Computed values

compound  space group  theory  remark  energy of mixing from CsNa2H2F and CsK2H2F in the Immm structure [meV/atom]
CsKNaH2F  #107  LDA  doubtful: the cell and its end members may not have kept one structure  13.54